Compound	Space group	Functional	Splitting between the lowest singlet and the lowest bright exciton [meV]	Total oscillator strength of the first bright excitonic transition [per nm³]	Oscillator strength of the first bright exciton along its strongest polarization direction [per nm³]	Singlet–triplet exchange splitting of the lowest exciton [meV]
NaPF<sub>6</sub>	R-3	the Bethe-Salpeter equation (on r2SCAN's bands)	878	0.19	0.3	489.9